Simulation summary

According to ωB97X-D3(BJ), the gas-phase reaction Ru(cyclo[CHCHCHCHN])(EtCp) + Si(NH2)4 → Ru(EtCp)(NH2) + Si(NH2)3(cyclo[NCHCHCHCH]) (second reactant: a molecular model of an amino group; surface modeled: silicon nitride) has a r(Ru–N) of the reacting bond in the first reactant of 2.18 angstrom, a Mayer bond order of the first reactant's reacting ruthenium–nitrogen bond of 0.42, a first reactant's Hirshfeld charge on ruthenium of 0.31 e, a d(Si–N) of the reacting bond in the second reactant of 1.72 angstrom, a BO_Mayer(Si–N) of the reacting bond in reactant 2 of 1.18 and a silicon partial charge in reactant 2 (Hirshfeld scheme) of 0.46 e.

According to ωB97X-D3(BJ), the transition state of the gas-phase ligand exchange Ru(Me-amd)2(CO)2 + BH3 → RuH(Me-amd)(CO)2 + BH2N(C(CH3)(NCH3))(CH3) (singlet path, step 1 of 2; Me-amd: N,N'-dimethylacetamidinate) has a distance between the Ru and N atoms whose bond is broken in the reaction of 2.08 angstrom, a Mayer bond order of the Ru–N bond broken in the reaction of 0.66, a distance between the B and H atoms whose bond is broken in the reaction of 1.23 angstrom, a Mayer bond order of the B–H bond broken in the reaction of 0.92, a Ru–H separation for the bond created by the reaction of 2.55 angstrom and a Mayer bond order (MBO) of the Ru–H bond created during the reaction of 0.04.

At the ωB97X-D3(BJ) level, the gas-phase ligand exchange Ru(C2H5)Cp(CO)2 + SiH3N(CH3)2 → Ru(N(CH3)2)Cp(CO)2 + SiH3CH2CH3 shows a length of the newly formed Ru–N bond in the first product of 2.07 angstrom, a Ru-N Mayer BO (bond formed, product 1) of 0.82, a charge on Ru in the first product from Hirshfeld population analysis of 0.38 e, a Si-C distance (new bond, second product) of 1.87 angstrom, a Si-C Mayer BO (bond formed, product 2) of 1.06 and a Hirshfeld partial charge q(Si) in the second product of 0.30 e.

At the ωB97X-D3(BJ) level, the gas-phase reaction Ru(dmpd)2 + Si(NH2)4 → Ru(NHSi(NH2)3)(dmpd) + Hdmpd (second reactant: a molecular model of an amino group; surface modeled: silicon nitride; Hdmpd: 2,4-dimethyl-1,3-pentadiene, dmpd: 2,4-dimethylpentadienyl) (remark: the new group bends back onto the metal, which a surface may not allow) shows a length of the newly formed Ru–N bond in the first product of 1.96 angstrom, a Ru-N Mayer BO (bond formed, product 1) of 0.68 and a charge on Ru in the first product from Hirshfeld population analysis of 0.36 e.

According to ωB97X-D3(BJ), the reactant complex of the gas-phase reaction Ru(cyclo[CHCHCHCHN])(EtCp) + Si(NH2)4 → Ru(NHSi(NH2)3)(EtCp) + cyclo[CHCHCHCHNH] (singlet; second reactant: a molecular model of an amino group; surface modeled: silicon nitride) has a distance between the Ru and N atoms whose bond is broken in the reaction of 2.17 angstrom, a Mayer bond order of the Ru–N bond broken in the reaction of 0.42, a distance between the H and N atoms whose bond is broken in the reaction of 1.01 angstrom, a Mayer bond order of the H–N bond broken in the reaction of 0.92, a Ru–N separation for the bond created by the reaction of 4.07 angstrom and a Mayer bond order (MBO) of the Ru–N bond created during the reaction of 0.00.

According to r²SCAN, the Ru_Al-N_i pair in Al (aluminum) (space group Fm-3m) (periodic simulation cell of 108 sites) has a pair separation r(Ru–N) for the most stable structure identified of 4.29 angstrom.

At the ωB97X-D3(BJ) level, the reactant complex of the gas-phase reaction Ru(cyclo[CHCHCHCHN])(EtCp) + Si(OH)4 → Ru(OSi(OH)3)(EtCp) + cyclo[CHCHCHCHNH] (singlet; second reactant: a molecular model of a silanol, in a model with no Si-H; surface modeled: silica) shows a distance between the Ru and N atoms whose bond is broken in the reaction of 2.17 angstrom, a Mayer bond order of the Ru–N bond broken in the reaction of 0.39, a distance between the H and O atoms whose bond is broken in the reaction of 0.99 angstrom, a Mayer bond order of the H–O bond broken in the reaction of 0.91, a Ru–O separation for the bond created by the reaction of 4.05 angstrom and a Mayer bond order (MBO) of the Ru–O bond created during the reaction of 0.00.

According to ωB97X-D3(BJ), the reactant complex of the gas-phase reaction Ru(cyclo[CHCHCHCHN])(EtCp) + C6H5OH → Ru(OC6H5)(EtCp) + cyclo[CHCHCHCHNH] (singlet; second reactant: a molecular model of a phenolic hydroxyl; surface modeled: an oxidised carbon mask, or a resist) has a distance between the Ru and N atoms whose bond is broken in the reaction of 2.18 angstrom, a Mayer bond order of the Ru–N bond broken in the reaction of 0.36, a distance between the H and O atoms whose bond is broken in the reaction of 0.99 angstrom, a Mayer bond order of the H–O bond broken in the reaction of 0.95, a Ru–O separation for the bond created by the reaction of 4.28 angstrom and a Mayer bond order (MBO) of the Ru–O bond created during the reaction of 0.00.